Simulation summary

A complex of Zn at the In position and a vacancy on the In sublattice in bixbyite In2O3 (Ia-3, no. 206) (charge -1, spin 1/2, on the In site with 6 O at a mean 2.18 Å and the In site with 6 O at a mean 2.19 Å, about C1 symmetry, nucleus: In with 6 O at 2.14 to 2.35 Å, 3.21 Å from the atom with the most spin) was studied in HSE06 hybrid DFT (remark: the isotropic part lacks core polarization), where its smallest-magnitude principal value of the ¹¹⁵In hyperfine tensor equals -35.5 MHz, its A(¹¹⁵In) principal value (second largest in magnitude) equals -36.8 MHz and its ¹¹⁵In hyperfine A-tensor eigenvalue with the largest absolute value equals -38.1 MHz.